Calculated properties

Compound & Symmetry & Case & Method & Remark & Energy relative to the rock-salt phase [meV per atom] \\
\hline
SrO & Pm$\bar{3}$m, cubic & - & PET-OMAD-S (machine-learned potential) & - & 368.8 \\
CaO & Pm$\bar{3}$m, cubic & - & HSE06 & doubtful: it includes the strain energy of another functional's geometry & 498.6 \\
TiN & P6$_{3}$/mmc, hexagonal & initially wurtzite & GFN1-xTB (tight binding) & doubtful: it relaxed to a cell whose proportions differ from the given one's by over 8% & 165.3 \\
RbCl & R3m, rhombohedral & - & TPSS & doubtful: it includes the strain energy of another functional's geometry & 25.90 \\
SnTe & R3m & - & LDA & - & -0.010 \\
NiAs-type BaO & - & initial space group P63/mmc & LDA & - & -5.99 \\
RbI & F$\bar{4}$3m, cubic & - & r2SCAN & - & 136.7 \\